Computed values

RuCl2(CO)3* + O* -> RuCl2(CO)2* + CO2* on Ru (0001); RPBE//rev-vdW-DF2 (remark: the saddle is only one stage's, and another may be higher; DFT didn't follow the whole path; further bonds break past the saddle); energy barrier measured from the isolated adsorbed reactants 1.81 eV
reaction NH$_3$* + Br* → NH$_2$* + HBr* on Mo(110) precovered with 6.2 Br per nm², simulation cell of 1.12 nm² in the surface plane; RPBE//rev-vdW-DF2 (remark: the barrier may be too high, as the path starts above the reactants' lowest state); energy barrier measured from the isolated adsorbed reactants 1.96 eV; reverse activation energy relative to the separately adsorbed products 0.32 eV